{"formula": "VZnO₃", "sg": "Cmcm, no. 63", "case": "(010) surface, 5.1 Å thick", "xc": "DFT-PBEsol", "electron affinity [eV]": 4.76}
{"formula": "ThPo2Br2", "sg": "C2/m", "case": "(001) surface, 13.5 Å film", "xc": "DFT-HSE06", "remark": "doubtful: this k-mesh is coarse for a metal", "electron affinity [eV]": 4.99}
{"formula": "zinc tin trioxide", "sg": "Pnc2, no. 30", "case": "(010) surface, 3.9 Å thick", "xc": "DFT-r2SCAN", "electron affinity [eV]": 5.20}
{"formula": "In3PSb2", "sg": "Cm", "case": "(010) surface, 20.1 Å film", "xc": "HSE12s", "electron affinity [eV]": 4.05}